Q: What does r²SCAN+rVV10 with HSE06 band edges give for a gallium vacancy (V_Ga) in SnGa2MgAs4 (I-42m) (remark: further charges may be stable)?
A: The E(+/-) - E_VBM is 0.82 eV, the E_CBM - E(+/-) is 0.35 eV, the E(-/2-) - E_VBM is 0.83 eV, the E_CBM - E(-/2-) is 0.34 eV, the E(2-/3-) - E_VBM is 0.92 eV and the E_CBM - E(2-/3-) is 0.25 eV.